Computed values

Hf4In3 in P6/mmm; r2SCAN; avg. Im ε_inter for λ from 800 to 2500 nm 38
Ca2CeN2 in R-3m; r2SCAN+rVV10; avg. Im ε_inter for λ from 800 to 2500 nm 4.3
Hf3Nb3Al2 in Pmmm; r2SCAN; avg. Im ε_inter for λ from 800 to 2500 nm 41
PtGa2Al in Cmcm; r2SCAN; avg. Im ε_inter for λ from 800 to 2500 nm 27
MnRhO4 in I41md; r2SCAN+U; avg. Im ε_inter for λ from 800 to 2500 nm 11
Hf5Ru4In in P4/mmm; r2SCAN; avg. Im ε_inter for λ from 800 to 2500 nm 38
YPtGa2 in Cmcm; r2SCAN; avg. Im ε_inter for λ from 800 to 2500 nm 22
Ca2Ag3GaGe4 in P-4m2; r2SCAN; avg. Im ε_inter for λ from 800 to 2500 nm 22
PrCuSb2 in P4/nmm; r2SCAN; avg. Im ε_inter for λ from 800 to 2500 nm 18
Au6ZnSn in C2/m; r2SCAN; avg. Im ε_inter for λ from 800 to 2500 nm 44
BaPd2As in I41/amd; r2SCAN+rVV10; avg. Im ε_inter for λ from 800 to 2500 nm 13
MgPt6In in P4/mmm; r2SCAN; avg. Im ε_inter for λ from 800 to 2500 nm 34
Ta2RhSi2 in C2/m; r2SCAN; avg. Im ε_inter for λ from 800 to 2500 nm 37
Ca4GaSnN2 in Amm2; r2SCAN; avg. Im ε_inter for λ from 800 to 2500 nm 10
Pt2SnGe2 in C2/m; r2SCAN; avg. Im ε_inter for λ from 800 to 2500 nm 27
Pd4Pt in R-3m; r2SCAN; avg. Im ε_inter for λ from 800 to 2500 nm 44
CuMn2O6 in P-31m; r2SCAN+U+rVV10; avg. Im ε_inter for λ from 800 to 2500 nm 8.3
Mg4RhIrGe2 in P-6m2; r2SCAN; avg. Im ε_inter for λ from 800 to 2500 nm 14
Sn2AsS in R-3m; r2SCAN; avg. Im ε_inter for λ from 800 to 2500 nm 3.7
Nb2Mn in I4/mmm; r2SCAN; avg. Im ε_inter for λ from 800 to 2500 nm 37
Nb12Sn3As in Pmmm; r2SCAN; avg. Im ε_inter for λ from 800 to 2500 nm 46
TaMnP in P-62m; r2SCAN; avg. Im ε_inter for λ from 800 to 2500 nm 44
SrRh6SiBi3 in P-6m2; r2SCAN; avg. Im ε_inter for λ from 800 to 2500 nm 35
MgAu3Zn2 in P4/mmm; r2SCAN; avg. Im ε_inter for λ from 800 to 2500 nm 30
BaSrInGa in Amm2; r2SCAN; avg. Im ε_inter for λ from 800 to 2500 nm 21
Ti4PTe5 in C2/m; r2SCAN; avg. Im ε_inter for λ from 800 to 2500 nm 23
Ag2SnAsS4 in P1; r2SCAN; avg. Im ε_inter for λ from 800 to 2500 nm 8.0
MnNiIr6 in P4/mmm; r2SCAN; avg. Im ε_inter for λ from 800 to 2500 nm 79
Hf2CuAs in P21/m; r2SCAN; avg. Im ε_inter for λ from 800 to 2500 nm 22
Rh2SnBi in Pmc21; r2SCAN; avg. Im ε_inter for λ from 800 to 2500 nm 32
Th2RuSe in R-3m; r2SCAN+rVV10; avg. Im ε_inter for λ from 800 to 2500 nm 22
TiW4B6 in Cmmm; r2SCAN; avg. Im ε_inter for λ from 800 to 2500 nm 54